DFT results

1. gaseous InH3(AsH3), name: (arsine)trihydridoindium: binary-encounter-Bethe (BEB) theory on Hartree-Fock orbitals with an ωB97M-V threshold (remark: not checked against measurements) σ_ion (total, electron impact, 70 eV) 10.5 Å², σ_ion (total, electron impact, 100 eV) 9.92 Å², σ_ion (total, electron impact, 200 eV) 7.67 Å², σ_ion (total, electron impact, 500 eV) 4.49 Å², σ_ion (total, electron impact, 1000 eV) 2.74 Å²
2. stepped Ru(10-15) with one Ru atom at a depth of 3.9 Å replaced by Ge: BEEF-vdW on rescaled rev-vdW-DF2 geometries (remark: the same calculation in rev-vdW-DF2 missed its lab check on pure metals) substitutional formation energy E_form (Ge supplied by solid germanium, Ru removed to solid ruthenium) 0.18 eV
3. amorphous GaZnO_x (Ga/Zn = 2/1), O atom (bonded to 2 Ga and 1 Zn; 3.68 Å from the defect) at an O vacancy (charge +2; the missing O was bonded to 3 Ga; nearest metals Ga at 2.2 Å, Ga at 2.2 Å, Ga at 2.8 Å, Ga at 3.3 Å and Zn at 3.4 Å): DFT (r2SCAN) (remark: such values missed their lab check; a learned potential made the glass; includes a lasting rearrangement of the glass) oxygen-17 quadrupolar coupling C_Q 5.51 MHz, quadrupolar asymmetry 0.37
4. amorphous InGaZnO4 of low density (5.24 g/cm³), O atom (bonded to 2 In and 1 Ga; 3.05 Å from the defect) at an O vacancy (charge +2; the missing O was bonded to 2 In and 2 Zn; nearest metals Zn at 2.3 Å, In at 2.5 Å, Zn at 3.1 Å, Ga at 3.3 Å and In at 3.3 Å): DFT (r2SCAN) (remark: such values missed their lab check; a learned potential made the glass) oxygen-17 quadrupolar coupling C_Q 5.43 MHz, quadrupolar asymmetry 0.14
5. wurtzite gallium mononitride, As substitutional on N adjacent to the N vacancy, charge -1, atom: Ga with 2 N at 1.99 Å, 1 As at 2.33 Å and 1 Ga at 2.46 Å, 1.7 Å from the defect: PBEsol ΔSCF on r²SCAN geometries (remark: such values missed their lab check, which had only other elements) ΔBE(Ga 2p) vs. defect-free bulk -0.89 eV
6. gas-phase ion-pair formation e⁻ + Sn(OH)(dmamp) → Sn(dmamp)⁺ + OH⁻ + e⁻, dmamp: 1-dimethylamino-2-methyl-2-propoxo: ωB97M-V//ωB97X-D3(BJ) (remark: not checked against measurements) 0 K thermochemical limit for the reaction 7.82 eV
7. OH-terminated amorphous SiO2 (4.1 OH nm⁻²), band of the Hf-Cl stretch of Cl bonded to Hf (mixed with the torsion of OH bonded to Si; one mode per cell) at the reacting site after the step O-H* + HfCl4 → O-HfCl3* + HCl, 1.5 nm² supercell: r²SCAN+rVV10 (remark: such values missed their lab check in r2SCAN+rVV10; one small patch, and a learned potential made the glass; the product may have lower forms) harmonic wavenumber 394 cm-1, harmonic wavenumber with deuterium substituted for hydrogen 395 cm-1
8. ligand-dissociation step W((CH3)3CN)* ⟶ W* + (CH3)3CN* at the W(110) surface: harmonic transition-state theory on r²SCAN+rVV10//rev-vdW-DF2 (remark: the same calculation in rev-vdW-DF2 missed its lab check on barriers; the saddle has no imaginary mode on a rigid slab; the path may not begin at the reactant's pose) 300 °C reverse rate constant per site at unit coverages, log10(k/s⁻¹) 3.3
9. isolated Ti⁰–Ni⁰ atom pair, lowest-energy state found, with respect to the isolated atoms: scalar-relativistic r²SCAN (remark: not checked against measurements; r2SCAN's free Ti atom has a configuration that isn't the lowest in CCSD(T)) potential energy of interaction with the atoms 1.4 Å apart 4.312 eV, potential energy of interaction with the atoms 1.5 Å apart 1.232 eV, potential energy of interaction with the atoms 1.6 Å apart -0.533 eV, potential energy of interaction with the atoms 1.8 Å apart -2.080 eV
10. alpha-aluminium oxide, W interstitial, charge +1, spin 1/2, about Ci symmetry, nucleus: Al with 6 O at 1.83 to 1.98 Å, 3.68 Å from the atom with the most spin, mean of 2 alike: r²SCAN on HSE06 geometries (remark: the sign means little, as η is near 1) e²qQ/h of ²⁷Al -2.84 MHz
11. freestanding HfO2 thin film with (111) orientation and 5 cation layers derived from the R3 bulk structure, indexed on a 5.1 × 5.1 × 5.1 Å cell, with 4 H2O taken up on each face per 44 Å² cell, faces named by its polarization as cut: LDA on r²SCAN+rVV10 geometries (remark: not checked against measurements; the film left that phase as it relaxed, and what it became depends on the search; some molecules are loosely bound and turn easily; sensitive to the arrangement of H) vacuum level step across the film (positive-polarization side minus negative-polarization side) 1.44 eV
12. gaseous HfClBr2⁻, singlet, anion of: dibromochlorohafnium: ωB97X-D3(BJ) ZPE 0.056 eV